DFT results

When cubic ScZn$_{3}$B [Pm$\bar{3}$m] is calculated with PBEsol, the density of states within about 0.2 eV of the Fermi level is 0.589 states/eV per atom.